Computed values

Cr3Fe in Fm-3m
functional: r²SCAN
remark: not the ground state
mean density of states in a window of roughly ±0.4 eV centred on E_F: 0.987 states/eV per atom
spin polarization around the Fermi energy: 45.53 %
maximum site-projected spin moment: 2.035 μ_B

IrPtNi2Si4 in Pm
functional: r²SCAN
mean density of states in a window of roughly ±0.4 eV centred on E_F: 0.241 states/eV per atom

GeSi3C3Sn in P3m1
functional: PBE
mean density of states in a window of roughly ±0.4 eV centred on E_F: 0.135 states/eV per atom

HfPtSe2Te2 in P3m1, neutral Hf monovacancy (VHf), calculated in a cell of 24 atoms
functional: r2SCAN+rVV10
mean density of states in a window of roughly ±0.4 eV centred on E_F: 0.298 states/eV per atom

Mn2Co21B6 in Fm-3m, Fe at the Co position (FeCo) (12-fold site), 1/21 substitution
functional: PBEsol
remark: doubtful
mean density of states in a window of roughly ±0.4 eV centred on E_F: 1.173 states/eV per atom
spin polarization around the Fermi energy: -23.39 %
net spin magnetic moment per cell: 26.3 μ_B

SnPt3S2Se6 in P3m1, Sb substituting for Se (site 6 of 6), 1 in 24
functional: PBE+D3(BJ)
mean density of states in a window of roughly ±0.4 eV centred on E_F: 0.225 states/eV per atom

Th2Co17 in R-3m
functional: r²SCAN
mean density of states in a window of roughly ±0.4 eV centred on E_F: 0.999 states/eV per atom
spin polarization around the Fermi energy: -68.26 %
maximum site-projected spin moment: 1.904 μ_B

HfTi2N3 in I4/mmm, neutral N interstitial (N_i), calculated in a cell of 30 atoms
functional: PBEsol
mean density of states in a window of roughly ±0.4 eV centred on E_F: 0.334 states/eV per atom

PtAs in P6_3/mmc, Ge at the As position (GeAs), 25% Ge doping
functional: LDA+SOC
mean density of states in a window of roughly ±0.4 eV centred on E_F: 0.449 states/eV per atom

TiTaNb2C2 in P3m1, V substituting for Ta, 1 in 4
functional: PBEsol
mean density of states in a window of roughly ±0.4 eV centred on E_F: 0.615 states/eV per atom

In4PAs2Sb in Cmmm
functional: PBEsol
mean density of states in a window of roughly ±0.4 eV centred on E_F: 0.488 states/eV per atom

BiRuO3 in R3c
functional: PBE
remark: doubtful
mean density of states in a window of roughly ±0.4 eV centred on E_F: 0.575 states/eV per atom

HfPtSe4 in P-3m1
functional: r2SCAN+rVV10
remark: doubtful: the average over energy may be far from the value at the Fermi level itself, and can even change the other way
mean density of states in a window of roughly ±0.4 eV centred on E_F: 0.074 states/eV per atom

MgNi4O5 in R-3m, neutral Mg-on-Ni antisite (site 2 of 2), 40-atom cell
functional: PBEsol
remark: doubtful
mean density of states in a window of roughly ±0.4 eV centred on E_F: 0.583 states/eV per atom
net spin magnetic moment per cell: 19.77 μ_B

PtHg2GaPb2 in R-3m
functional: PBE
mean density of states in a window of roughly ±0.4 eV centred on E_F: 0.375 states/eV per atom

MgY2C2 in P-6m2, In substituting for Mg, 1 in 7
functional: PBEsol
remark: doubtful: the average over energy may be far from the value at the Fermi level itself, and can even change the other way
mean density of states in a window of roughly ±0.4 eV centred on E_F: 0.260 states/eV per atom

TaN (tantalum(III) nitride) in P6_3/mmc
functional: PBEsol
mean density of states in a window of roughly ±0.4 eV centred on E_F: 0.244 states/eV per atom

TiPtSe2Te2, Bi substituting for Te (next to 3 Ti) in a sheet, 1 in 8
functional: PBEsol
mean density of states in a window of roughly ±0.4 eV centred on E_F: 0.406 states/eV per atom

NbNiSi in F-43m, Ti at the Nb position (TiNb), 1/8 substitution
functional: PBEsol
remark: doubtful
mean density of states in a window of roughly ±0.4 eV centred on E_F: 0.740 states/eV per atom

FeCo2NiB4 in Amm2
functional: r²SCAN
mean density of states in a window of roughly ±0.4 eV centred on E_F: 0.412 states/eV per atom
spin polarization around the Fermi energy: 3.97 %
maximum site-projected spin moment: 1.198 μ_B

NiCu2Zn in P4/mmm, neutral Zn-on-Ni antisite defect (ZnNi), calculated in a cell of 32 atoms
functional: PBE
mean density of states in a window of roughly ±0.4 eV centred on E_F: 0.347 states/eV per atom

TiVRuC in P-3m1
functional: AM05
mean density of states in a window of roughly ±0.4 eV centred on E_F: 0.689 states/eV per atom

Fe6Co2PtNi3 in Amm2
functional: PBEsol
mean density of states in a window of roughly ±0.4 eV centred on E_F: 1.127 states/eV per atom
maximum site-projected spin moment: 2.569 μ_B

NbWSi4 in C2/m, Ga at the Si position (GaSi) (next to 2 Nb, 5 Si and 3 W), 4.17% Ga doping
functional: PBE
mean density of states in a window of roughly ±0.4 eV centred on E_F: 0.282 states/eV per atom

WMoSi4 in C2/m, Fe at the Mo position (FeMo), 25% Fe doping
functional: r²SCAN
mean density of states in a window of roughly ±0.4 eV centred on E_F: 0.104 states/eV per atom
spin polarization around the Fermi energy: 21.89 %
net spin magnetic moment per cell: 1.826 μ_B
maximum site-projected spin moment: 1.861 μ_B

In2Ga2PSb3 in R3m
functional: optB88-vdW
mean density of states in a window of roughly ±0.4 eV centred on E_F: 0.103 states/eV per atom

CoNiSi4 in Imma, neutral Ni monovacancy (VNi) (site 2 of 2), calculated in a cell of 24 atoms
functional: PBE
mean density of states in a window of roughly ±0.4 eV centred on E_F: 0.254 states/eV per atom

VTaGeSi3 in P4mm
functional: PW91
mean density of states in a window of roughly ±0.4 eV centred on E_F: 0.360 states/eV per atom

TaNbMo2Al12 in Pmmm, neutral Al monovacancy (VAl) (site 3 of 6), calculated in a cell of 32 atoms
functional: PBEsol
mean density of states in a window of roughly ±0.4 eV centred on E_F: 0.303 states/eV per atom

TiRuO4 in P-42_1m, neutral O monovacancy (VO) (next to 2 Ru and 1 Ti), calculated in a cell of 24 atoms
functional: PBE
mean density of states in a window of roughly ±0.4 eV centred on E_F: 0.506 states/eV per atom

TaW3S8, sheet
functional: PBEsol
mean density of states in a window of roughly ±0.4 eV centred on E_F: 0.285 states/eV per atom

RbLaSi4 in C222_1
functional: PBE
mean density of states in a window of roughly ±0.4 eV centred on E_F: 0.262 states/eV per atom